Simulation summary

La₈PtSn₂ intermetallic (space group C2/m) was studied in r2SCAN, where its spectral reflectance R(λ) at 450 nm equals 53 %, its spectral reflectance R(λ) at 550 nm equals 56 %, its spectral reflectance R(λ) at 633 nm equals 58 % and its spectral reflectance R(λ) at 650 nm equals 58 %.
Sr₃Pt₈In intermetallic (space group R3m) was studied in r2SCAN, where its spectral reflectance R(λ) at 450 nm equals 53 %, its spectral reflectance R(λ) at 550 nm equals 55 %, its spectral reflectance R(λ) at 633 nm equals 58 % and its spectral reflectance R(λ) at 650 nm equals 58 %.
Within r2SCAN, LaCo₂Zn intermetallic (space group R-3m) is found to have a spectral reflectance R(λ) at 450 nm of 53 %, a spectral reflectance R(λ) at 550 nm of 58 %, a spectral reflectance R(λ) at 633 nm of 59 % and a spectral reflectance R(λ) at 650 nm of 60 %.
Within r2SCAN, TaRu₃ intermetallic (space group R-3m) is found to have a spectral reflectance R(λ) at 450 nm of 60 %, a spectral reflectance R(λ) at 550 nm of 61 %, a spectral reflectance R(λ) at 633 nm of 63 % and a spectral reflectance R(λ) at 650 nm of 63 %.
Y₆C₂ON₂ (space group C2/m) was studied in r2SCAN, where its spectral reflectance R(λ) at 450 nm equals 25 %, its spectral reflectance R(λ) at 550 nm equals 29 %, its spectral reflectance R(λ) at 633 nm equals 31 % and its spectral reflectance R(λ) at 650 nm equals 31 %.
BaMgPt2Sn (space group I-4m2) was studied in r2SCAN, where its spectral reflectance R(λ) at 450 nm equals 40 %, its spectral reflectance R(λ) at 550 nm equals 48 %, its spectral reflectance R(λ) at 633 nm equals 57 % and its spectral reflectance R(λ) at 650 nm equals 58 %.
Within r2SCAN, manganese rhodium boride (Mn₂Rh₆B) (space group Fm-3m) is found to have a spectral reflectance R(λ) at 450 nm of 58 %, a spectral reflectance R(λ) at 550 nm of 61 %, a spectral reflectance R(λ) at 633 nm of 66 % and a spectral reflectance R(λ) at 650 nm of 68 %.
LaPtAu intermetallic (space group Pmma) was studied in r2SCAN, where its spectral reflectance R(λ) at 450 nm equals 43 %, its spectral reflectance R(λ) at 550 nm equals 41 %, its spectral reflectance R(λ) at 633 nm equals 47 % and its spectral reflectance R(λ) at 650 nm equals 49 %.
Within r2SCAN, ZrPd₆Pt₅ intermetallic (space group Immm) is found to have a spectral reflectance R(λ) at 450 nm of 60 %, a spectral reflectance R(λ) at 550 nm of 66 %, a spectral reflectance R(λ) at 633 nm of 68 % and a spectral reflectance R(λ) at 650 nm of 68 %.
Within r2SCAN, HgTl intermetallic (space group Pm-3m) is found to have a spectral reflectance R(λ) at 450 nm of 43 %, a spectral reflectance R(λ) at 550 nm of 55 %, a spectral reflectance R(λ) at 633 nm of 79 % and a spectral reflectance R(λ) at 650 nm of 81 %.
MoPt₃ intermetallic (space group P4/mmm) was studied in r2SCAN, where its spectral reflectance R(λ) at 450 nm equals 67 %, its spectral reflectance R(λ) at 550 nm equals 67 %, its spectral reflectance R(λ) at 633 nm equals 71 % and its spectral reflectance R(λ) at 650 nm equals 72 %.
titanium molybdenum carbide (TiMoC₂) (space group R3m) was studied in r2SCAN, where its spectral reflectance R(λ) at 450 nm equals 48 %, its spectral reflectance R(λ) at 550 nm equals 54 %, its spectral reflectance R(λ) at 633 nm equals 61 % and its spectral reflectance R(λ) at 650 nm equals 61 %.